Task: estimate the transition-state theory on ωB97M-V//r2SCAN+rVV10 result for the reaction O-[C3H9Si]* + MoO2Cl2 → O-MoOCl2(O[C3H9Si])* at a full inhibitor layer of hexamethyldisilazane (bound by SiMe3(NHSiMe3) + H* → SiC3H9* + SiC3H11N; 2.7 per nm²) on amorphous Al₂O₃ with 7.2×10¹⁴ OH/cm² (1.11 nm² supercell, gas pressure 10 Pa) (remark: not checked against measurements; one patch of a glass that a learned potential made; the product can fall back, so it assumes a further step that takes 1 s; the slab has a lower form; with estimated vibrations).
Answer: log10 of the site-normalised net rate (s⁻¹) at 250 °C, parallel reactions not considered -10.3, log10 of the site-normalised net rate (s⁻¹) at 400 °C, parallel reactions not considered -10.7 and log10 of the site-normalised net rate (s⁻¹) at 550 °C, parallel reactions not considered -11.2

Q: What does transition-state theory on optB88-vdW//r2SCAN+rVV10 give for the reaction MoF5* + H2 → MoHF4* + HF on amorphous Si3N4 with 4.3 NH2 and 4.3 NH per nm², carrying the product of N-H* + MoF6 → N-MoF5* + HF (1.16 nm² cell, gas at 10 Pa) (remark: not checked against measurements; its edge-sharing tetrahedra may be unusually reactive; one patch of a glass that a learned potential made; the precursor's own reaction is doubtful; the saddle may be that of another motion; the slab has a lower form)?
A: The log10 of the site-normalised net rate (s⁻¹) at 150 °C, parallel reactions not considered is -14.2, the log10 of the site-normalised net rate (s⁻¹) at 250 °C, parallel reactions not considered is -10.4, the log10 of the site-normalised net rate (s⁻¹) at 350 °C, parallel reactions not considered is -7.9 and the log10 of the site-normalised net rate (s⁻¹) at 450 °C, parallel reactions not considered is -6.2.

Q: What does transition-state theory on r2SCAN+rVV10 give for the reaction AlMe3 → C3H8Al* + H* (by C-H scission; AlMe3 = trimethylaluminium) at a full inhibitor layer of (dimethylamino)trimethylsilane (bound by SiMe3(NMe2) → SiC5H14N* + ½ H2; 1.9 per nm²) on bare Ru(0001) (1.57 nm² cell, gas at 10 Pa) (remark: not checked against measurements; from a constrained structure, not a true saddle; the inhibitors move aside, over an unknown barrier; the top may be a constrained point on the way into the layer; with estimated vibrations)?
A: The log10 of the site-normalised net rate (s⁻¹) at 150 °C, parallel reactions not considered is 0.3, the log10 of the site-normalised net rate (s⁻¹) at 250 °C, parallel reactions not considered is 0.3 and the log10 of the site-normalised net rate (s⁻¹) at 350 °C, parallel reactions not considered is 0.4.

Task: estimate the transition-state theory on optB88-vdW//r2SCAN+rVV10 result for the reaction CF3C2H4SH → C3H4F3S* + H* (by S-H scission, opening one of the surface's Si-O bonds) on amorphous SiO₂ with 4.1×10¹⁴ OH/cm² (1.45 nm² supercell, gas pressure 10 Pa) (remark: r2SCAN+rVV10 missed its lab check on sticking probabilities; a lower path may exist; one patch of a glass that a learned potential made; the product can fall back, so it assumes a further step that takes 1 s; the slab has a lower form; with estimated vibrations).
Answer: log10 of the site-normalised net rate (s⁻¹) at 150 °C, parallel reactions not considered -9.3, log10 of the site-normalised net rate (s⁻¹) at 250 °C, parallel reactions not considered -9.7, log10 of the site-normalised net rate (s⁻¹) at 350 °C, parallel reactions not considered -10.4 and log10 of the site-normalised net rate (s⁻¹) at 450 °C, parallel reactions not considered -10.9